Task: estimate the r²SCAN result for an O atom (bonded to 1 In, 1 Ga and 1 Zn; 3.24 Å from the defect) at an O vacancy (charge 0; the missing O was bonded to 2 In and 2 Zn; nearest metals In at 1.6 Å, In at 1.9 Å, Zn at 2.4 Å, Zn at 3.1 Å and Ga at 3.6 Å) in low-density non-crystalline InGaZnO4 (mass density 5.53 g/cm³) (remark: such values missed their lab check; a learned potential made the glass; the sign means little, as η is near 1).
Answer: quadrupole coupling C_Q of ¹⁷O -3.84 MHz and field-gradient asymmetry η 0.91

Q: What does LAK on r2SCAN geometries give for an O atom (bonded to 2 Ga and 1 Zn; 2.76 Å from the defect) at interstitial H (charge -1; as H on metal; nearest metals Zn at 1.7 Å, Zn at 1.7 Å, Ga at 2.5 Å, Zn at 3.0 Å and Ga at 3.2 Å) in amorphous In-Ga-Zn oxide (In:Ga:Zn = 1:1:2) (remark: such values missed their lab check; a learned potential made the glass; usually not the lowest form at this charge)?
A: The quadrupole coupling C_Q of ¹⁷O is 4.71 MHz.

Q: What does HSE06 on r2SCAN geometries give for an O atom (bonded to 2 In and 2 Zn; 3.23 Å from the defect) at interstitial H (charge -1; as a hydroxyl; nearest metals Zn at 2.4 Å, Zn at 2.4 Å, In at 2.5 Å, In at 2.6 Å and Zn at 3.4 Å) in amorphous In-Zn oxide (In:Zn = 1:3) (remark: such values missed their lab check; a learned potential made the glass; it may ionize in a larger cell; metals trap two of the electrons, and in HSE06 such forms are almost never as stable as charge +1)?
A: The quadrupole coupling C_Q of ¹⁷O is -1.49 MHz.